Calculated properties

The initial uptake of Si2Cl6 after the inhibitor (dimethylamino)trimethylsilane (100 Pa; a layer with a one-molecule gap in each cell wherever it stays) on 2×1 reconstruction of Si(100) saturated with one H per dimer atom, compared against amorphous SiO2 carrying 4.1 OH per nm² (under 10 Pa of precursor) was studied in transition-state theory on ωB97M-V//r2SCAN+rVV10 (no better than guessing on published processes) (remark: r2SCAN+rVV10 missed its lab check on sticking probabilities; first steps on ideal surfaces, not a film's selectivity; one patch of a glass that a learned potential made; the limits are for a further step that takes 1 s or no time; the slab has a lower form; this approach missed its lab check on selectivity), where its lower limit on log10 of the uptake rate on H-terminated Si normalized to that on SiO2 at 250 °C equals -6.9 and its upper-bound log10 relative uptake rate on H-passivated Si with respect to SiO2 at 250 °C equals -3.6.